Relaxed structures from a DFT study of the reaction SiF4(g) → SiF3* + F* (dissociative adsorption) at the two atoms of one dimer (bare Ge and bare Ge) on otherwise H-covered Ge(001)-2×1

They can include metastable forms and reference structures, such as a clean host or a free molecule. Learned potentials proposed many of the starting structures, and made any amorphous part.

A slab (F4Ge112H46Si), relaxed in r2SCAN+rVV10 with the first 64 atoms held:
163
Lattice="16.001 0 0 0 16.001 0 0 0 27.5" pbc="T T F"
H 2 0.829 6
H 6 0.829 6
H 10.001 0.829 6
H 14.001 0.829 6
H 2 3.171 6
H 6 3.171 6
H 10.001 3.171 6
H 14.001 3.171 6
H 2 4.829 6
H 6 4.829 6
H 10.001 4.829 6
H 14.001 4.829 6
H 2 7.171 6
H 6 7.171 6
H 10.001 7.171 6
H 14.001 7.171 6
H 2 8.83 6
H 6 8.83 6
H 10.001 8.83 6
H 14.001 8.83 6
H 2 11.172 6
H 6 11.172 6
H 10.001 11.172 6
H 14.001 11.172 6
H 2 12.83 6
H 6 12.83 6
H 10.001 12.83 6
H 14.001 12.83 6
H 2 15.172 6
H 6 15.172 6
H 10.001 15.172 6
H 14.001 15.172 6
Ge 2 2 7
Ge 6 2 7
Ge 10.001 2 7
Ge 14.001 2 7
Ge 2 6 7
Ge 6 6 7
Ge 10.001 6 7
Ge 14.001 6 7
Ge 2 10.001 7
Ge 6 10.001 7
Ge 10.001 10.001 7
Ge 14.001 10.001 7
Ge 2 14.001 7
Ge 6 14.001 7
Ge 10.001 14.001 7
Ge 14.001 14.001 7
Ge 0 2 8.414
Ge 4 2 8.414
Ge 8.001 2 8.414
Ge 12.001 2 8.414
Ge 0 6 8.414
Ge 4 6 8.414
Ge 8.001 6 8.414
Ge 12.001 6 8.414
Ge 0 10.001 8.414
Ge 4 10.001 8.414
Ge 8.001 10.001 8.414
Ge 12.001 10.001 8.414
Ge 0 14.001 8.414
Ge 4 14.001 8.414
Ge 8.001 14.001 8.414
Ge 12.001 14.001 8.414
Ge 4.033 0 9.824
Ge 7.971 0 9.824
Ge 12.034 0 9.822
Ge 15.972 0 9.821
Ge 4.027 4 9.822
Ge 7.965 4.001 9.822
Ge 12.029 4.002 9.824
Ge 15.964 4.001 9.823
Ge 4.029 8 9.822
Ge 7.973 8 9.822
Ge 12.043 8 9.821
Ge 15.969 8.001 9.822
Ge 4.028 12.001 9.822
Ge 7.966 12.001 9.822
Ge 12.033 12 9.822
Ge 15.966 12 9.824
Ge 2.001 -0.001 11.149
Ge 10.003 0.001 11.149
Ge 1.996 3.999 11.148
Ge 10.009 8.003 11.144
Ge 1.999 11.999 11.15
Ge 9.997 12.007 11.147
Ge 9.992 3.999 11.152
Ge 2 8.001 11.15
Ge 6.003 0 11.323
Ge 14.005 -0.001 11.317
Ge 5.996 3.996 11.32
Ge 13.996 4.005 11.325
Ge 6.002 7.999 11.315
Ge 14.009 8 11.327
Ge 5.997 12.005 11.319
Ge 13.999 11.995 11.325
Ge 1.999 1.999 12.512
Ge 10.005 1.999 12.513
Ge 1.999 5.999 12.511
Ge 10.042 6.01 12.521
Ge 2.005 10 12.516
Ge 10.044 10 12.513
Ge 2.001 14 12.512
Ge 10.006 14.003 12.514
Ge 6.001 2 12.788
Ge 14.002 1.998 12.777
Ge 5.987 6.002 12.779
Ge 13.985 6.002 12.794
Ge 5.99 9.997 12.773
Ge 13.987 9.999 12.793
Ge 6.002 14 12.789
Ge 14.002 14.001 12.778
Ge 0.116 1.999 14.07
Ge 3.88 1.999 14.073
Ge 8.124 1.998 14.073
Ge 11.891 2.005 14.07
Ge 0.11 5.996 14.061
Ge 3.874 5.996 14.08
Ge 8.102 5.966 14.082
Ge 11.89 6.095 14.127
Ge 11.891 9.907 14.123
Ge 0.113 10.003 14.062
Ge 3.883 9.999 14.086
Ge 8.109 10.035 14.065
Ge 0.118 13.999 14.07
Ge 3.882 14 14.073
Ge 8.125 13.999 14.075
Ge 11.89 13.995 14.071
Ge 9.124 8.007 14.949
Ge 0.75 -0.001 15.331
Ge 3.246 -0.001 15.334
Ge 8.764 -0.001 15.336
Ge 11.26 0 15.33
Ge 0.746 4.001 15.329
Ge 3.242 3.995 15.338
Ge 8.804 3.984 15.337
Ge 11.297 4.028 15.316
Ge 0.729 7.999 15.32
Ge 3.218 7.997 15.33
Ge 0.75 11.997 15.331
Ge 3.246 12.003 15.339
Ge 8.799 12.008 15.335
Ge 11.294 11.972 15.315
Ge 11.492 8.003 15.726
H 3.782 0 16.776
H 8.228 0 16.778
H 11.792 0.002 16.773
H 0.208 4.001 16.77
H 3.774 3.995 16.781
H 8.242 4.008 16.769
H 11.794 3.992 16.772
F 5.944 6.105 16.827
H 0.203 7.997 16.766
H 3.704 7.99 16.793
F 6.402 8.627 16.833
H 0.213 11.997 16.773
H 3.78 12.008 16.781
H 8.231 11.966 16.765
H 11.794 12.01 16.771
H 0.215 15.999 16.774
Si 6.482 7.306 17.667
F 7.978 7.046 18.03
F 5.646 7.453 18.972

A slab (F4Ge112H46Si), relaxed in r2SCAN+rVV10 with the first 64 atoms held:
163
Lattice="16.001 0 0 0 16.001 0 0 0 27.5" pbc="T T F"
H 2 0.829 6
H 6 0.829 6
H 10.001 0.829 6
H 14.001 0.829 6
H 2 3.171 6
H 6 3.171 6
H 10.001 3.171 6
H 14.001 3.171 6
H 2 4.829 6
H 6 4.829 6
H 10.001 4.829 6
H 14.001 4.829 6
H 2 7.171 6
H 6 7.171 6
H 10.001 7.171 6
H 14.001 7.171 6
H 2 8.83 6
H 6 8.83 6
H 10.001 8.83 6
H 14.001 8.83 6
H 2 11.172 6
H 6 11.172 6
H 10.001 11.172 6
H 14.001 11.172 6
H 2 12.83 6
H 6 12.83 6
H 10.001 12.83 6
H 14.001 12.83 6
H 2 15.172 6
H 6 15.172 6
H 10.001 15.172 6
H 14.001 15.172 6
Ge 2 2 7
Ge 6 2 7
Ge 10.001 2 7
Ge 14.001 2 7
Ge 2 6 7
Ge 6 6 7
Ge 10.001 6 7
Ge 14.001 6 7
Ge 2 10.001 7
Ge 6 10.001 7
Ge 10.001 10.001 7
Ge 14.001 10.001 7
Ge 2 14.001 7
Ge 6 14.001 7
Ge 10.001 14.001 7
Ge 14.001 14.001 7
Ge 0 2 8.414
Ge 4 2 8.414
Ge 8.001 2 8.414
Ge 12.001 2 8.414
Ge 0 6 8.414
Ge 4 6 8.414
Ge 8.001 6 8.414
Ge 12.001 6 8.414
Ge 0 10.001 8.414
Ge 4 10.001 8.414
Ge 8.001 10.001 8.414
Ge 12.001 10.001 8.414
Ge 0 14.001 8.414
Ge 4 14.001 8.414
Ge 8.001 14.001 8.414
Ge 12.001 14.001 8.414
Ge 4.033 0 9.824
Ge 7.971 0 9.823
Ge 12.035 0 9.822
Ge 15.972 0 9.821
Ge 4.026 4 9.821
Ge 7.967 4 9.821
Ge 12.033 4.002 9.824
Ge 15.964 4.002 9.824
Ge 4.029 8 9.821
Ge 7.974 8 9.822
Ge 12.043 8.001 9.824
Ge 15.967 8 9.823
Ge 4.026 12.001 9.821
Ge 7.966 12.001 9.821
Ge 12.031 11.998 9.825
Ge 15.964 12 9.824
Ge 2.001 0 11.149
Ge 10.004 0 11.148
Ge 1.997 4 11.149
Ge 9.997 3.995 11.148
Ge 1.999 8.001 11.149
Ge 10.009 7.999 11.148
Ge 1.996 12.001 11.149
Ge 9.993 12.003 11.15
Ge 6.003 0 11.321
Ge 14.005 0 11.318
Ge 5.997 3.993 11.314
Ge 13.998 4.008 11.33
Ge 6.003 8 11.312
Ge 14.008 8 11.331
Ge 5.996 12.009 11.315
Ge 13.998 11.994 11.329
Ge 2 2 12.512
Ge 10.007 1.998 12.512
Ge 1.999 6 12.512
Ge 10.044 6.001 12.519
Ge 1.998 10.001 12.512
Ge 10.039 9.995 12.521
Ge 2 14.001 12.512
Ge 10.006 14.003 12.513
Ge 6.001 2 12.785
Ge 14.003 2 12.779
Ge 5.987 6 12.768
Ge 13.985 6.005 12.803
Ge 5.984 10.002 12.767
Ge 13.988 9.997 12.799
Ge 6.002 14.002 12.786
Ge 14.003 14.002 12.779
Ge 0.118 2.001 14.072
Ge 3.882 2 14.072
Ge 8.124 2.001 14.07
Ge 11.89 2.008 14.07
Ge 0.116 6.002 14.07
Ge 3.88 5.999 14.073
Ge 8.101 5.959 14.065
Ge 11.886 6.095 14.135
Ge 11.888 9.91 14.127
Ge 0.116 9.999 14.07
Ge 3.879 10.002 14.074
Ge 8.093 10.049 14.072
Ge 0.118 14.001 14.072
Ge 3.882 14.002 14.072
Ge 8.124 14.006 14.071
Ge 11.89 13.997 14.071
Ge 9.09 8.006 14.946
Ge 0.752 0 15.332
Ge 3.248 0 15.334
Ge 8.763 0.003 15.334
Ge 11.259 0.003 15.329
Ge 0.752 4.003 15.332
Ge 3.248 3.998 15.334
Ge 8.799 3.986 15.337
Ge 11.293 4.026 15.324
Ge 0.754 8 15.333
Ge 3.25 8 15.333
Ge 0.751 11.999 15.332
Ge 3.247 12.003 15.334
Ge 8.799 12.021 15.338
Ge 11.293 11.975 15.317
Ge 11.472 8.009 15.721
H 0.218 0 16.775
H 3.785 0.001 16.775
H 8.225 0.002 16.776
H 11.789 0.003 16.773
H 0.219 4 16.775
H 3.787 4.001 16.775
H 8.219 4.01 16.763
H 11.795 3.976 16.777
H 0.223 8 16.777
H 3.791 8 16.774
H 0.218 12 16.775
H 3.787 12.001 16.775
H 8.234 11.99 16.768
H 11.79 12.012 16.774
F 8.199 7.568 17.677
F 10.051 5.879 18.187
Si 9.151 7 18.788
F 10.019 8.154 19.369
F 8.268 6.394 19.921

A slab (F4Ge112H46Si), relaxed in r2SCAN+rVV10 with the first 64 atoms held:
163
Lattice="16.001 0 0 0 16.001 0 0 0 27.5" pbc="T T F"
H 2 0.829 6
H 6 0.829 6
H 10.001 0.829 6
H 14.001 0.829 6
H 2 3.171 6
H 6 3.171 6
H 10.001 3.171 6
H 14.001 3.171 6
H 2 4.829 6
H 6 4.829 6
H 10.001 4.829 6
H 14.001 4.829 6
H 2 7.171 6
H 6 7.171 6
H 10.001 7.171 6
H 14.001 7.171 6
H 2 8.83 6
H 6 8.83 6
H 10.001 8.83 6
H 14.001 8.83 6
H 2 11.172 6
H 6 11.172 6
H 10.001 11.172 6
H 14.001 11.172 6
H 2 12.83 6
H 6 12.83 6
H 10.001 12.83 6
H 14.001 12.83 6
H 2 15.172 6
H 6 15.172 6
H 10.001 15.172 6
H 14.001 15.172 6
Ge 2 2 7
Ge 6 2 7
Ge 10.001 2 7
Ge 14.001 2 7
Ge 2 6 7
Ge 6 6 7
Ge 10.001 6 7
Ge 14.001 6 7
Ge 2 10.001 7
Ge 6 10.001 7
Ge 10.001 10.001 7
Ge 14.001 10.001 7
Ge 2 14.001 7
Ge 6 14.001 7
Ge 10.001 14.001 7
Ge 14.001 14.001 7
Ge 0 2 8.414
Ge 4 2 8.414
Ge 8.001 2 8.414
Ge 12.001 2 8.414
Ge 0 6 8.414
Ge 4 6 8.414
Ge 8.001 6 8.414
Ge 12.001 6 8.414
Ge 0 10.001 8.414
Ge 4 10.001 8.414
Ge 8.001 10.001 8.414
Ge 12.001 10.001 8.414
Ge 0 14.001 8.414
Ge 4 14.001 8.414
Ge 8.001 14.001 8.414
Ge 12.001 14.001 8.414
Ge 4.033 0 9.824
Ge 7.971 0 9.824
Ge 12.034 0 9.822
Ge 15.972 0 9.821
Ge 4.027 4 9.822
Ge 7.964 4.001 9.822
Ge 12.029 4.002 9.824
Ge 15.964 4.001 9.824
Ge 4.029 8 9.822
Ge 7.973 8 9.822
Ge 12.044 8 9.821
Ge 15.969 8.001 9.822
Ge 4.028 12.001 9.822
Ge 7.966 12.001 9.822
Ge 12.033 12 9.822
Ge 15.966 12 9.824
Ge 2.001 0 11.149
Ge 10.003 0 11.149
Ge 1.996 3.999 11.148
Ge 2 8.001 11.15
Ge 10.009 8.002 11.143
Ge 1.998 12 11.149
Ge 9.997 12.008 11.145
Ge 9.992 3.999 11.151
Ge 6.003 0 11.323
Ge 14.005 -0.001 11.317
Ge 5.997 3.996 11.32
Ge 13.996 4.005 11.326
Ge 6.002 7.999 11.315
Ge 14.008 8 11.328
Ge 5.997 12.005 11.319
Ge 13.998 11.995 11.325
Ge 2 2 12.512
Ge 10.006 1.999 12.513
Ge 1.999 5.999 12.511
Ge 10.042 6.01 12.52
Ge 2.002 10.001 12.514
Ge 10.046 10 12.51
Ge 2.001 14 12.512
Ge 10.006 14.003 12.514
Ge 6.001 2 12.788
Ge 14.003 1.999 12.777
Ge 5.987 6.003 12.778
Ge 13.984 6.002 12.794
Ge 5.99 9.998 12.773
Ge 13.986 9.999 12.793
Ge 6.003 14 12.788
Ge 14.003 14.001 12.778
Ge 0.118 2 14.071
Ge 3.881 2 14.073
Ge 8.125 1.998 14.072
Ge 11.891 2.005 14.07
Ge 0.111 5.997 14.061
Ge 3.875 5.997 14.079
Ge 8.101 5.964 14.081
Ge 11.889 6.094 14.128
Ge 11.89 9.907 14.123
Ge 0.112 10.004 14.062
Ge 3.881 10.001 14.083
Ge 8.11 10.036 14.061
Ge 0.118 14 14.071
Ge 3.882 14 14.073
Ge 8.125 13.999 14.075
Ge 11.89 13.994 14.071
Ge 9.123 8.005 14.948
Ge 0.751 -0.001 15.332
Ge 3.247 -0.001 15.334
Ge 8.764 -0.001 15.335
Ge 11.26 0 15.33
Ge 0.749 4.002 15.33
Ge 3.245 3.997 15.338
Ge 8.803 3.982 15.337
Ge 11.296 4.027 15.316
Ge 0.73 8 15.32
Ge 3.219 7.999 15.328
Ge 0.75 11.998 15.331
Ge 3.246 12.003 15.337
Ge 8.799 12.007 15.335
Ge 11.293 11.971 15.315
Ge 11.49 8.002 15.728
H 3.783 0 16.776
H 8.228 0 16.778
H 11.792 0.002 16.773
H 0.21 4.002 16.771
H 3.781 4 16.78
H 8.241 4.005 16.769
H 11.793 3.991 16.772
H 0.204 7.998 16.766
H 3.709 7.997 16.79
F 6.382 8.647 16.812
H 0.214 11.998 16.773
H 3.78 12.006 16.78
H 8.23 11.964 16.764
H 11.793 12.009 16.771
H 0.217 15.999 16.774
F 5.944 6.122 16.904
Si 6.494 7.356 17.687
F 8.001 7.118 18.02
F 5.691 7.547 19.007
